Simulation summary

- polar orthorhombic (Pca21) ZrO2 with Ca on 3.12% of the cation sites and compensating vacancies on 1.56% of the O sites, (111) film at +1% biaxial strain, one quasi-random Zr31CaO63 cell: r2SCAN+rVV10 (remark: not checked against measurements) mean static permittivity (at fixed strain) 26.2, static permittivity normal to the film (at fixed strain) 26.1, mean optical permittivity 4.98, static permittivity along the long axis a (at fixed strain) 21.9, static permittivity along b (at fixed strain) 27.6, static permittivity along the polar axis c (at fixed strain) 29.1
- Sn at the Σ5 symmetric tilt grain boundary with [001] tilt axis and (210) GB plane in bcc Mo, A = 0.89 nm² per solute: RPBE (remark: only its sign in r2SCAN was checked against measurements) Rice-Wang change in the work of separation per solute atom (negative if embrittling) (solute at its most stable site on either fracture surface) -1.97 eV
- the gas-phase dissociative electron attachment e⁻ + AsH2(tBu) → AsH2 + tBu⁻: B2GP-PLYP-D3(BJ)//ωB97X-D3(BJ) (remark: not checked against measurements) thermochemical threshold energy at 0 K 2.52 eV
- freestanding (100)-oriented monoclinic HfO$_2$ (P21/c) thin film with a thickness of 6 cation layers, 1 NH$_3$ adsorbed on each surface per 27 Å² cell: one-shot HSE06 on r2SCAN+rVV10 orbitals and geometries (remark: this method missed its lab check; sensitive to the arrangement of H; the k-mesh can miss a band edge) ionisation energy (from the bulk band edge, mean of both faces) 6.59 eV
- w-Al$_{0.67}$Sc$_{0.33}$N:(Be,O) with Be substituting 8.33% of cations and O substituting 8.33% of anions, σ = 0, monodomain, single SQS configuration, Al$_{28}$Sc$_{16}$Be$_4$N$_{44}$O$_4$: r2SCAN+rVV10 (remark: not checked against measurements) piezoelectric constant e31 -0.60 C/m², piezoelectric constant e15 -0.19 C/m², piezoelectric constant e31,f of a clamped film -2.09 C/m²
- amorphous 4:2:3 indium-gallium-zinc oxide, In atom (neighbours O at 2.05, 2.13, 2.14 and 2.34 Å; H at 1.77 Å; nearest metal Ga at 3.16 Å; 1.77 Å from the defect) at an O vacancy holding two H (charge 0; as two H on metals; the missing O was bonded to 3 In; nearest metals In at 2.0 Å, In at 2.2 Å, In at 2.3 Å, Ga at 3.0 Å and Zn at 3.1 Å): DFT (r2SCAN) (remark: such values missed their lab check, which had only other elements; a learned potential made the glass) quadrupole coupling C_Q of ¹¹⁵In -148 MHz, field-gradient asymmetry η 0.46
- Rh_5 cluster on the clean W-terminated WC(0001) surface, lowest-energy structure found, unreacted with the surface: RPBE (remark: the same calculation in r2SCAN+rVV10 missed its lab check; a larger cell may hold a lower, longer shape) binding energy per atom against isolated adatoms (positive if bound) 0.18 eV, energy to detach one atom as an isolated adatom 0.22 eV, energy per atom relative to the bulk metal -0.53 eV, binding energy per atom against free atoms (positive if bound) 5.52 eV, energy to split into adsorbed clusters of 3 and 2 atoms 0.45 eV
- Ta (P42/mnm), Co on Ta's site, the lowest of the inequivalent sites: PBEsol on r2SCAN geometries magnetic moment of Co 0.0 μB
- hydroxylated α-Al$_2$O$_3$(0001) surface (15.3 bridging OH nm⁻²), reaction O-H* + SiCl4 → O-SiCl3* + HCl (first ligand exchange), 1.37 nm² simulation cell: transition-state theory on HSE06-D3(BJ)//r2SCAN+rVV10 (remark: r2SCAN+rVV10 missed its lab check on barriers) log10 of the rate constant of crossing the barrier in s⁻¹ (from the adsorbed state, 300 °C) 5.3, log10 of the rate constant of crossing the barrier in s⁻¹ (from the adsorbed state, 400 °C) 6.2
- antipolar orthorhombic (Pbca) HfO2 with Y on 6.25% of the cation sites, Ce on 3.12% of the cation sites and compensating vacancies on 1.56% of the O sites, stress-free, one quasi-random Hf29Y2CeO63 cell: HSE06 on r2SCAN+rVV10 geometries (remark: not checked against measurements) highest filled level relative to the polar Pca21 phase's (aligned at the anions) -0.09 eV, lowest empty level relative to the polar Pca21 phase's (aligned at the anions) -0.05 eV
- isolated neutral Te–Au atom pair, lowest-lying state found, central collision (b = 0), energy in the centre-of-mass frame: scalar-relativistic Hartree-Fock (remark: not checked against measurements) distance of closest approach (at 1 eV) 2.113 Å, distance of closest approach (at 3 eV) 1.993 Å, distance of closest approach (at 10 eV) 1.787 Å, distance of closest approach (at 30 eV) 1.556 Å, distance of closest approach (at 100 eV) 1.284 Å, distance of closest approach (at 300 eV) 1.033 Å
- regular Si-Si bond site with hydrogen added near the interface between SiO$_2$ and a (001)-oriented Si substrate (model 3), 1.6 Å on the silicon side of interface no. 1: hybrid DFT (HSE06) (remark: one site in one model; the defect moves or rebonds away from this site) net spin moment (charge state +1) 0.00 μB, length of the H atom's shortest bond, to Si (charge state +1) 1.477 Å, intrinsic atomic orbital (IAO) charge of the H atom (charge state +1) -0.08 e
- gas-phase reaction HfCl3(OEt) → HfHCl3 + MeCHO: PBE0-D3(BJ) (remark: not checked against measurements; the saddle lies below the separated products) activation enthalpy at 298 K (one step) 217.5 kJ/mol, activation entropy at 298 K and 1 bar (one step) -3 J/(mol K)
- O interstitial in amorphous Ga$_2$O$_3$, where at net charge 0 the defect is a peroxide dumbbell, its two O ends bound to Ga at 1.95/2.01 Å and 2.02/2.13 Å respectively: hybrid DFT (HSE06) (remark: a learned potential made the glass; not checked against measurements, and a related check on crystals missed; the RPA puts such levels lower in energy; one site in one model) transition level below conduction band (0/-2) 1.48 eV
- amorphous SiO$_2$ with a free OH density of 1.4 nm⁻², etch step (*O)3Si(OH) + HF(g) + HF(g) → (*O)3SiF + HF(g) + H2O(g) (HF replacing OH, with a second HF as the proton's relay), at the silicon atom originally bound to oxygen at 1.62, 1.63, 1.65 and 1.66 Å, with the 1.62 Å bond being cleaved, 1.45 nm² slab model: transition-state theory on HSE06-D3(BJ)//r2SCAN+rVV10 with a ωB97M-V cluster correction (remark: r2SCAN+rVV10 missed its lab check on barriers; a higher saddle may lie on the way; one patch of a glass that a learned potential made; one site of one small amorphous model; the surface is metastable, as it has a lower form) log10 of the rate constant of crossing the barrier in s⁻¹ (from the adsorbed state, 25 °C) -4.5, log10 of the rate constant of crossing the barrier in s⁻¹ (from the adsorbed state, 250 °C) 3.4, log10 of the rate constant of crossing the barrier in s⁻¹ (from the adsorbed state, 600 °C) 7.7
- reactant complex of the gas-phase reaction Al(CH3CH(CH3)O)(CH3)2 + SiH3OH → Al(OSiH3)(CH3)2 + CH3CH(CH3)OH, singlet; second reactant: a molecular model of a lone silanol, in its smallest model; surface modeled: silica: r2SCAN-D4//ωB97X-D3(BJ) (remark: not checked against measurements) enthalpy at 298 K relative to the separated reactants -74.5 kJ/mol